DFT results

According to r²SCAN, substitutional Zr on the Hf site (Zr_Hf) (site 4 of 5) in ordered Hf3.5Ti0.5CN (Pmm2, #25) (site fraction 1/21) has a density of states within about 0.4 eV of the Fermi energy of 0.455 states/eV per atom.
At the r²SCAN+rVV10 level, the Zr-Ni-Cu-Zn compound ZrNiCuZn (F-43m, #216) shows a density of states within about 0.4 eV of the Fermi energy of 0.649 states/eV per atom.
At the r²SCAN level, LaAg2Sn2 (I4/mmm) shows a density of states within about 0.4 eV of the Fermi energy of 0.269 states/eV per atom.
According to r²SCAN, substitutional Cr on the Fe site (Cr_Fe) (next to 9 Fe and 3 Ni) in Fe-Co-Ni compound FeCo2Ni (P3m1, #156) (16.7% Cr doping) has a density of states within about 0.4 eV of the Fermi energy of 0.812 states/eV per atom, a spin polarisation in the vicinity of the Fermi level of -57.24 %, a total spin moment m_s of the cell of 38.33 μ_B and a largest atomic spin magnetic moment of 2.823 μ_B.
At the TASK level, a neutral N vacancy (Vac_N) (next to 5 Ti and 1 V) in ZrTi6VN4 (zirconium titanium vanadium nitride) (Amm2, #38) (24-atom host supercell) shows a density of states within about 0.4 eV of the Fermi energy of 0.560 states/eV per atom.
According to AM05, a neutral P vacancy (4-fold site) in Y2Cu2P3 (P-1) (28-atom cell) has a density of states within about 0.4 eV of the Fermi energy of 0.219 states/eV per atom.
At the HSE06 level, As substituting for Sn in CaPtSn (P31m) (1 in 9) shows a density of states within about 0.4 eV of the Fermi energy of 0.360 states/eV per atom.
At the r²SCAN level, palladium(II) selenide (P42/m, #84) shows a density of states within about 0.4 eV of the Fermi energy of 0.340 states/eV per atom.